First-principles data

ωB97M-V//ωB97X-D3(BJ) run on gas-phase dissociation Hf(NMe2)3(OMe) → Hf(NMe2)2(OMe) + NMe2 (remark: not checked against measurements) finished: 0 K bond dissociation energy = 4.10 eV